Simulation summary

Within RPA@r²SCAN, tin selenide (#216) (remark: doubtful: it includes the strain energy of another functional's geometry) is found to have an energy relative to the I4/mmm structure of 341.5 meV/atom.

Within r²SCAN+rVV10, W2Ti3Hf2N7 (#160) is found to have a formation energy of -1.40 eV per atom.

BaCaNH (#186) was studied in PET-MAD-S 1.6 (machine-learned potential), where its volume equals 19.1 Å³ per atom.

Within PBEsol+DMFT, Cu2NiSiSe4 (#31) is found to have a largest lasting moment of a d shell in the paramagnet of 0.596 μB, a largest instantaneous moment of a d shell of 1.045 μB and a mass enhancement of the quasiparticles of 1.709.

Within PBEsol, SrTlO6Cl (#149) is found to have a volume of 13.7 Å³ per atom.

Within TASK, UCo4Sn (#216) (+1.5% axial strain along [111] at fixed cross-section) is found to have a density of states within about 0.2 eV of the Fermi level of 1.073 states/eV per atom.

MnSnSe4 (#10) (AFM ↑↑↓↓) was studied in HISS, where its largest spin moment on one atom equals 3.887 μB.

CuFeBr2I2 (#5) was studied in HSE06, where its volume equals 36.7 Å³ per atom.

Cu2SbSn (#65) was studied in PBEsol, where its lowest optical phonon at the zone centre (negative if imaginary) equals -61.95 cm⁻¹.

B20 chromium monogermanide ([111] axis strained uniaxially by -1.5%) was studied in r2SCAN (remark: doubtful), where its volume equals 13.8 Å³ per atom.

Ag3NbSeTe3 (#160) was studied in r2SCAN, where its bulk modulus equals 22 GPa.

Mg2PdAl (P63/mmc) was studied in HISS, where its lowest optical phonon at the zone centre (negative if imaginary) equals 88.23 cm⁻¹.